Within HSE06 (partly with r2SCAN force constants) + T-matrix and Boltzmann transport, substitutional tungsten on the carbon site in 4H-SiC (P63mc) (4H phase, 1×10²⁰ cm⁻³ of off-center W_C(h) in the +2 charge state, akin to a vacancy-interstitial complex, without electron-phonon scattering, orientationally averaged) (remark: the same calculation in r2SCAN missed its lab check on dopants that give free carriers; from a small supercell, whose images affect the defect strongly) is found to have a lattice thermal conductivity at 300 K with defect scattering from the mass difference only of 138 W/m·K.